Computed values

formula; space group; case; method; remark; result
baddeleyite-type hafnium dioxide; -; F–Ti complex (F_i–Ti_Hf), q = -1; r2SCAN; such values missed their lab check; "O 1s binding energy shift relative to defect-free bulk in the initial-state approximation (single atom 3.1 Å from the defect centre) -0.32 eV; O 1s binding energy shift relative to defect-free bulk in the initial-state approximation (single atom 3.3 Å from the defect centre) -0.37 eV; O 1s binding energy shift relative to defect-free bulk in the initial-state approximation (single atom 3.4 Å from the defect centre) -0.29 eV; initial-state O 1s core-level binding-energy shift relative to the perfect crystal (single atom 3.6 Å from the defect center, lower value of the 2 inequivalent sites at that distance) -0.44 eV; initial-state O 1s core-level binding energy shift relative to the pristine crystal for an atom 3.6 Å from the defect center (higher value of 2 inequivalent site types at that distance) -0.10 eV; O 1s binding energy shift relative to defect-free bulk in the initial-state approximation (single atom 4.6 Å from the defect centre) -0.27 eV"
hafnium zirconate; No. 7; W–Si complex (WHf–SiHf), polar orthorhombic phase, alternating Hf/Zr (001) layers, charge state +2; r2SCAN; such values missed their lab check; O 1s binding energy shift relative to defect-free bulk in the initial-state approximation (single atom 4.2 Å from the defect centre) 0.16 eV